Calculated properties

NbSr2N3 in No. 15
functional: DFT-r2SCAN
valence-band Fröhlich constant: 2.87
hole polaron binding energy: 151 meV
polaron-renormalised hole mass: 3.9 m₀
mean polar LO phonon energy: 50 meV

Li2C2 in No. 71
functional: DFT-r2SCAN
phonon cut-off frequency ν_max: 1936 1/cm
mean vibrational frequency: 457 1/cm
Debye temperature from the mean phonon frequency: 877 K
max. phononic bandgap width: 1388 1/cm
phonon zero-point energy E_ZP: 85.0 meV per atom
specific isochoric heat capacity c_v at T = 298 K: 1.96 J/g·K

Pd3Si in No. 62, at 300 kelvin
functional: DFT-r2SCAN
cubic anharmonicity of the forces at classical thermal amplitudes as a percentage of the harmonic term: 20
percent of heat-carrying phonon scattering due to four-phonon processes: 9
100 × κ_C/(κ_P + κ_C): 10

perovskite Ni3MgC
functional: DFT-r2SCAN
mean phonon frequency ⟨ω⟩ for Mg atoms: 259 1/cm
mean phonon frequency ⟨ω⟩ for Ni atoms: 159 1/cm
mean phonon frequency ⟨ω⟩ for C atoms: 587 1/cm

Al2MgCa4Si3O14 in No. 1, n-type conduction
functional: HSE06 + spin-orbit coupling
absolute Seebeck coefficient S(T = 900 K) at doping level N = 1e+18 cm⁻³: -540 μV K⁻¹
absolute Seebeck coefficient S(T = 900 K) at doping level N = 1e+19 cm⁻³: -343 μV K⁻¹
absolute Seebeck coefficient S(T = 900 K) at doping level N = 1e+20 cm⁻³: -160 μV K⁻¹

BaGe2F6 in C2/c
functional: DFT-r2SCAN
ν of the strongest IR band: 408 1/cm
intensity of the strongest infrared line: 570 km/mol
total infrared intensity: 2301 km/mol
highest polar LO phonon frequency: 580 1/cm

scheelite-type HfSiO4, at 600 kelvin
functional: DFT-r2SCAN
lattice thermal conductivity (k_L): 7.5 W/mK
lattice thermal conductivity without isotope scattering: 7.5 W/mK
lattice thermal conductivity κ_L for 100 nm grains: 5.3 W/mK
thermal diffusivity due to phonons: 2.0 mm²/s
heat capacity at constant volume (C_v): 3.75 MJ/(m³ K)
anharmonic phonon linewidth as a percentage of phonon frequency (weighted by heat capacity): 2.0

USrBa2O6 in No. 148
functional: DFT-r2SCAN
remark: has imaginary modes
ε(0): 21.2

HoD3-type SmH3, free holes
functional: r2SCAN + spin-orbit coupling
remark: The undoped crystal's own electrons and holes change the coefficient by 10 μV/K or more up to 10¹⁸ per cm³ at 300 K, up to 10¹⁹ at 600 K and up to 10¹⁹ at 900 K, and the second set's often at heavier doping and lower temperature too. Those values hang on the gap, and on giving electrons and holes the same relaxation time. r2SCAN usually makes a gap too narrow. In the DFT code and without spin-orbit coupling, HSE06 gives these bands a gap of 0.43 eV
absolute Seebeck coefficient S(T = 600 K) at doping level N = 1e+18 cm⁻³: 60 μV K⁻¹
absolute Seebeck coefficient S(T = 600 K) at doping level N = 1e+19 cm⁻³: 186 μV K⁻¹
absolute Seebeck coefficient S(T = 600 K) at doping level N = 1e+20 cm⁻³: 92 μV K⁻¹

WCu2O5 in No. 12, at 300 kelvin
functional: DFT-r2SCAN
lattice thermal conductivity (k_L): 1.6 W/mK
lattice thermal conductivity without isotope scattering: 1.6 W/mK
lattice thermal conductivity κ_L for 100 nm grains: 1.4 W/mK
thermal diffusivity due to phonons: 0.67 mm²/s
heat capacity at constant volume (C_v): 2.38 MJ/(m³ K)
anharmonic phonon linewidth as a percentage of phonon frequency (weighted by heat capacity): 6.3

AlInCu2S4 in No. 121
functional: HSE06 + spin-orbit coupling
ratio of electrical conductivity to relaxation time at 900 K without doping: 0.00012 ×10¹⁸ per Ω m s

InN3O9 in No. 9
functional: DFT-r2SCAN
remark: signs depend on the cell's orientation
linear electro-optic coefficient r33: 3.97 pm/V
linear electro-optic coefficient r42: 0.97 pm/V
linear electro-optic coefficient r23: 0.96 pm/V
linear electro-optic coefficient r11: 0.83 pm/V
linear electro-optic coefficient r62: 0.71 pm/V
linear electro-optic coefficient r21: 0.56 pm/V

AlTeO3F in No. 14, free holes
functional: HSE06 + spin-orbit coupling
absolute Seebeck coefficient S(T = 300 K) at doping level N = 1e+18 cm⁻³: 632 μV K⁻¹
absolute Seebeck coefficient S(T = 300 K) at doping level N = 1e+19 cm⁻³: 434 μV K⁻¹
absolute Seebeck coefficient S(T = 300 K) at doping level N = 1e+20 cm⁻³: 240 μV K⁻¹
absolute Seebeck coefficient S(T = 300 K) at doping level N = 1e+21 cm⁻³: 80 μV K⁻¹

NiAs-type CuSn in P63/mmc
functional: PBEsol + spin-orbit coupling
ħω_ph at 50% of cumulative ρ(77 K): 10 meV

CsCl-type CdEr
functional: DFT-r2SCAN
root-mean-square displacement of Er along one axis at 0 K: 0.038 angstrom
root-mean-square displacement of Cd along one axis at 0 K: 0.045 angstrom

Ta2Co2GaSb in I-42d, at 300 K
functional: DFT-r2SCAN
Λ_median of heat-carrying phonons: 89 nm
median v_g (heat carriers): 2.8 km/s
median relaxation time τ of the heat carriers: 27 ps